First-principles data

| compound | symmetry | system | method | cell volume per atom [Å³/atom] |
|---|---|---|---|---|
| orthorhombic VMoSi | Ima2 | - | PET-MAD-S 1.6 (machine-learned potential) | 13.7 |
| rhombohedral Hg₂Zn₃Se₄Te | R3m | under biaxial strain of -1% in the (0001) plane | PBEsol | 25.7 |
| monoclinic NbSn₂PtTe₈ | P2/m | - | r2SCAN+D3(BJ) | 29.9 |
| Al2B5N6P | R3m | - | r2SCAN | 8.0 |